Computed values

Compound & Case & Functional & Remark & ⁶⁷Zn quadrupolar coupling constant C_Q [MHz] \\
\hline
a-InGaZnO4 (low density, 5.24 g/cc) & Zn atom (bonded to 4 O; 3.45 Å from the defect) at interstitial H (charge -1; as H on metal; nearest metals In at 1.9 Å, In at 2.1 Å, Ga at 3.1 Å, Ga at 3.1 Å and Zn at 3.4 Å) & LAK on r2SCAN geometries & such values missed their lab check; a learned potential made the glass; usually not the lowest form at this charge & -25.3 \\